DFT results

r²SCAN gives rhombohedral B₇P₇Si₂ (space group R3m) a high-frequency dielectric constant of 9.57, a lowest zone-center optical phonon frequency of 187 cm^-1, a highest zone-centre phonon wavenumber with the longitudinal-optical (LO) correction of 798 cm^-1 and an average frequency of the IR-active modes of 379 cm^-1. PBE0 predicts that rhombohedral NbO₆RbSc₂ (space group R3̄) has a high-frequency dielectric constant of 3.06, a lowest zone-center optical phonon frequency of 45 cm^-1 and a highest zone-centre phonon wavenumber with the longitudinal-optical (LO) correction of 707 cm^-1. r²SCAN gives orthorhombic CuLa₂SbSe₅ (space group Pnma) a high-frequency dielectric constant of 12.89. PBE0 predicts that triclinic F₅RbZr (space group P1̄) has a high-frequency dielectric constant of 2.28, a lowest zone-center optical phonon frequency of 36 cm^-1 and a highest zone-centre phonon wavenumber with the longitudinal-optical (LO) correction of 626 cm^-1. r²SCAN predicts that SiTeO4 (space group P21/m) has a high-frequency dielectric constant of 3.49. r²SCAN gives Pb3Bi2Te6 (space group Cmcm) a high-frequency dielectric constant of 24.47. HSE06, on the structure from r2SCAN+U gives orthorhombic AlNb₄O₁₆V₃ (space group Pmm2) a high-frequency dielectric constant of 5.35. r²SCAN predicts that tetragonal B₈Ba₄Br₂INaO₁₈Y₂ (space group P4₂nm) has a high-frequency dielectric constant of 3.07, a lowest zone-center optical phonon frequency of 19 cm^-1, a highest zone-centre phonon wavenumber with the longitudinal-optical (LO) correction of 1421 cm^-1 and an average frequency of the IR-active modes of 84 cm^-1. r²SCAN gives orthorhombic HfO₄Ti (space group P2₁2₁2₁) a high-frequency dielectric constant of 5.22, a lowest zone-center optical phonon frequency of 80 cm^-1, a highest zone-centre phonon wavenumber with the longitudinal-optical (LO) correction of 835 cm^-1, an average frequency of the IR-active modes of 133 cm^-1 and a smallest principal static dielectric constant of 41.3. r²SCAN predicts that hexagonal NaNbO₂ (space group P6₃/mmc) has a high-frequency dielectric constant of 7.78, a lowest zone-center optical phonon frequency of 79 cm^-1 and a highest zone-centre phonon wavenumber with the longitudinal-optical (LO) correction of 704 cm^-1. r²SCAN gives KNa11Al4F24 (space group P1) a high-frequency dielectric constant of 1.85, a lowest zone-center optical phonon frequency of 54 cm^-1, a highest zone-centre phonon wavenumber with the longitudinal-optical (LO) correction of 682 cm^-1 and an average frequency of the IR-active modes of 145 cm^-1. r²SCAN predicts that monoclinic I₃Li₂ (space group C2/m) has a high-frequency dielectric constant of 4.49. r2SCANh predicts that Ca2Mg3ZnP4 (space group P-3m1) has a high-frequency dielectric constant of 7.26, a lowest zone-center optical phonon frequency of 96 cm^-1 and a highest zone-centre phonon wavenumber with the longitudinal-optical (LO) correction of 402 cm^-1. r2SCAN+U gives monoclinic O₇TiV₂ (space group C2) a high-frequency dielectric constant of 5.92, a lowest optical phonon frequency of -67 cm^-1, a highest zone-centre phonon wavenumber with the longitudinal-optical (LO) correction of 1073 cm^-1, a maximum refractive index n over all polarization directions of 2.52 and a maximum principal value of the titanium Born effective charge tensor of 9.45 e. HSE06 predicts that hexagonal BGeNaO₃ (space group P6₃) has a high-frequency dielectric constant of 2.42, a lowest zone-center optical phonon frequency of 25 cm^-1 and a highest zone-centre phonon wavenumber with the longitudinal-optical (LO) correction of 1381 cm^-1. r²SCAN predicts that orthorhombic CaMg₂N₄W (space group Pmn2₁) has a high-frequency dielectric constant of 4.64, a lowest zone-center optical phonon frequency of 113 cm^-1, a highest zone-centre phonon wavenumber with the longitudinal-optical (LO) correction of 930 cm^-1 and an average frequency of the IR-active modes of 328 cm^-1.